Calculated properties

## Pb2SnSSe2 in Imm2, (100) surface, 6.3 Å film
HSE06 hybrid DFT results
ionization energy: 4.72 eV

## kesterite CZTS
SG4 results
remark: doubtful
calculated largest eigenvalue gap in the neighborhood of the Fermi level: 0.208 eV

## silicon in P2<sub>1</sub>/m, substitutional C (C<sub>Si</sub>) (site 6 of 9), 1/36 substitution
HSE06 hybrid DFT results
remark: doubtful: it includes the strain energy of another functional's geometry
energy of substitution: 1.75 eV

## PtFe<sub>2</sub>Ta in I-4m2, (100) facet, 5.6-Å-thick slab
HSEsol results
net magnetization: 1.30 Bohr magnetons per atom

## SnAuHf<sub>4</sub>N<sub>2</sub> in P-6m2, (11-20) facet, 6.5-Å-thick slab
r2SCAN meta-GGA results
surface energy: 1.75 J/m2

## Ag<sub>6</sub>AuCu<sub>3</sub> in C2
EAM (force field) results
isotropic shear modulus μ (Hill approximation): 36.53 GPa
VRH-averaged elastic modulus E: 99.58 GPa
max. Γ phonon freq. (computed cell): 195.0 cm-1
Poisson's ratio (Hill): 0.363
polycrystalline P-wave velocity: 3.940 km s⁻¹
shear sound speed (polycrystalline): 1.828 km s⁻¹

## CuPd<sub>3</sub>Mn<sub>2</sub> in P4/mmm
PBEsol+DMFT results
remark: not the ground state
largest screened d-shell local moment in the paramagnetic phase: 4.032 Bohr magnetons
maximum short-time (τ = 0) d-shell moment: 4.109 Bohr magnetons

## Ag<sub>2</sub>SiSeTe<sub>2</sub> in Cmc2<sub>1</sub>, (010) facet, 3.7-Å-thick slab
HSE06 hybrid DFT results
electron affinity: 3.43 eV